First-principles data

Crystal, Space group, Functional, G_Hill [GPa], Aggregate Young's modulus Y (VRH) [GPa], C11 [GPa], C12 [GPa], C13 [GPa], C33 [GPa]
NiMn3, "P6_3/mmc, no. 194", MEAM (force field), 46.85, 127.0, 210.1, 122.4, 105.9, 229.0